Fe6RhIr (space group P4/mmm); r2SCAN + spin-orbit coupling; orbital moments (spins along c, Rh) 0.062 μB; orbital moments (spins along c, Ir) 0.107 μB; orbital moments (spins along a, Rh) 0.065 μB; orbital moments (spins along a, Ir) 0.094 μB
Ba6AuIn2N (space group P21/c), 197Au Mössbauer spectrum; r²SCAN; quadrupole splitting (Au) 0.49 mm/s; field gradient Vzz (Au) 4.20 ×10²¹ V/m²; field gradient's asymmetry (Au) 0.77
indium titanate (In2TiO5) (space group Pnma), point defect Al_Ti, in the growth that favours it most; r2SCAN with HSE06 band edges (remark: further charges may be stable); formation energy with Fermi level in mid gap 1.13 eV
V12FeGa3 (space group Pmmm); r2SCAN + spin-orbit coupling; orbital moments (spins along c, Fe) 0.035 μB; orbital moments (spins along a, Fe) 0.033 μB
NaVO2F2 (space group P2_1); r²SCAN; rms displacement along one axis at 298 K (Na) 0.122 Å; rms displacement along one axis at 298 K (V) 0.087 Å; rms displacement along one axis at 298 K (O) 0.122 Å; rms displacement along one axis at 298 K (F) 0.118 Å
Si3Ge(112) [P-4m2] [diamond structure (110)]/NbRuSb(110) [F-43m] interface; r2SCAN+rVV10; interface dipole 1.01 eV
cubic perovskite strontium titanium trioxide, point defect Hf_Sr; DD-RSH-CAM (remark: further charges may be stable; The perfect crystal gains by a distortion that a defect or a carrier set off in another calculation, so it is probably unstable at 0 K, and these numbers are for the undistorted form); classical barrier to nonradiative capture (hole capture at charge +1) 2.02 eV
CaFe5As3 (space group P2_1/m); r2SCAN + spin-orbit coupling; magnetic anisotropy constant 0.0042 MJ/m³; magnetic anisotropy energy 0.0007 meV per magnetic atom
TiCoNiSi (space group F-43m); r2SCAN + spin-orbit coupling; magnetic anisotropy constant -0.48 MJ/m³; magnetic anisotropy energy -0.14 meV per magnetic atom
La3AsS6 (space group Cmc2_1); r2SCAN + spin-orbit coupling; undoped carriers of each sign (900 K) 1e+15 per cm³
amorphous Zr51Mo49 (at.%); r²SCAN (remark: a learned potential made the glass); Young's modulus 72.922 GPa
Mo2Si4O7(PO4)4 (space group P-1), at 300 K; r2SCAN+U; lattice thermal conductivity (a) 3.8 W/(m K); lattice thermal conductivity (b) 1.5 W/(m K); lattice thermal conductivity (c) 1.9 W/(m K)
Sr2AgF6 (space group P-1); r2SCAN shifted to the HSE06 gap; Abbe number 23
P63/mmc C(0001) on P3121 GeO2(10-10); r2SCAN+rVV10; interface dipole -0.33 eV
amorphous TiO2, interstitial Co, mean over sites; r²SCAN (remark: the same calculation in HSE06 failed its lab check; a learned potential made the glass); transition level above valence band (+4/+3) 0.44 eV; transition level above valence band (+4/+2) 0.75 eV
MnZn2 (space group P-62m); r2SCAN + spin-orbit coupling; magnetic anisotropy constant -0.65 MJ/m³; magnetic anisotropy energy -0.17 meV per magnetic atom
HgCd4Se5 (space group R3m); r2SCAN+rVV10; field gradient Vzz (Hg) -0.69 ×10²¹ V/m²; field gradient's asymmetry (Hg) 0.00; quadrupole coupling size (Hg) 6.42 MHz; highest NQR line (Hg) 3.21 MHz
Rb2ScNpS4 (space group P2/m); r2SCAN+rVV10; energy above hull 21 meV/atom; cohesive energy 4.84 eV/atom; density 4.59 g/cm³
ScMg2ZrCu2Au2 (space group P-4m2); r²SCAN; field gradient Vzz (Au) -3.75 ×10²¹ V/m²; field gradient's asymmetry (Au) 0.56; quadrupole coupling size (Au) 49.6 MHz; highest NQR line (Au) 26.1 MHz
copper sesquioxide (Cu2O3) (space group Fdd2); HSE06 + spin-orbit coupling; undoped Seebeck coefficient with scattering by density of states (900 K) -870 μV/K
Nb2MoIr (space group P4/mmm), 193Ir nuclear gamma resonance (NGR) spectrum; r²SCAN; quadrupole splitting (Ir) -3.78 mm/s; field gradient Vzz (Ir) -24.5 ×10²¹ V/m²; field gradient's asymmetry (Ir) 0.00
AuP2 (space group Cmmm); r²SCAN; field gradient Vzz (Au) 37.2 ×10²¹ V/m²; field gradient's asymmetry (Au) 0.18; quadrupole coupling size (Au) 492 MHz; highest NQR line (Au) 247 MHz
BaIrCuZn (space group R3m); r²SCAN; quadrupole coupling size (Ir) 489 MHz; highest NQR line (Ir) 245 MHz
ZrCl3 (space group P63/mcm); RPBE; lattice constant a 7.725 Å; lattice constant c 6.130 Å [experiment: a = 6.36 Å (β-TiCl3 type, X-ray diffraction)]
Pd5PtAu2 (space group Pbam); r²SCAN; field gradient Vzz (Pt) 6.13 ×10²¹ V/m²; field gradient's asymmetry (Pt) 0.32; field gradient Vzz (Au) 0.72 ×10²¹ V/m²; field gradient's asymmetry (Au) 0.24; quadrupole coupling size (Au) 9.56 MHz; highest NQR line (Au) 4.83 MHz
CsNbSe3 (space group Cmc21); r2SCAN+rVV10 shifted to the HSE06 gap; direct absorption at 589 nm 22 per μm
K2ZnGe2O6 (space group C222_1); r²SCAN; rms displacement at 298 K (Ge, a) 0.098 Å; rms displacement at 298 K (Ge, b) 0.091 Å; rms displacement at 298 K (Ge, c) 0.085 Å; rms displacement at 298 K (O, a) 0.125 Å; rms displacement at 298 K (O, b) 0.124 Å; rms displacement at 298 K (O, c) 0.125 Å
MnNi4Pt5 (space group Pmmm); r2SCAN + spin-orbit coupling; magnetic anisotropy constant 0.71 MJ/m³; magnetic anisotropy energy 0.12 meV per magnetic atom
IrPt3 (space group R-3m); r²SCAN; field gradient Vzz (Ir) 1.73 ×10²¹ V/m²; field gradient's asymmetry (Ir) 0.00; quadrupole coupling size (Ir) 34.0 MHz; highest NQR line (Ir) 17.0 MHz
Sr6PdP2N (space group P2_1/c); r2SCAN+rVV10; energy above hull 91 meV/atom; cohesive energy 3.70 eV/atom; density 4.09 g/cm³
ZrAu2 (space group I4/mmm); r²SCAN; field gradient Vzz (Zr) 0.01 ×10²¹ V/m²; field gradient Vzz (Au) -3.89 ×10²¹ V/m²; field gradient's asymmetry (Au) 0.00; quadrupole coupling size (Au) 51.4 MHz; highest NQR line (Au) 25.7 MHz
Sc2GeN (space group R-3m); r²SCAN; daylight through a 10 nm film 29 %